Calculated properties

tetragonal Ag3GaSr in I4mm, #107
functional: MS-B86bl
density of states within about 0.2 eV of the Fermi level: 0.442 states/eV per atom

hexagonal BaPPd in P6_3/mmc, #194, (11-20) surface plane, slab thickness = 6.2 Å
functional: r²SCAN+SOC
density of states within about 0.2 eV of the Fermi level: 0.848 states/eV per atom

tetragonal CuGaY2 in P4/mmm, #123, (110) surface plane, slab thickness = 12.1 Å
functional: LDA
density of states within about 0.2 eV of the Fermi level: 0.852 states/eV per atom

cubic InLaMgSr in F-43m, #216, (110) surface plane, slab thickness = 5.6 Å
functional: HSE03
density of states within about 0.2 eV of the Fermi level: 0.855 states/eV per atom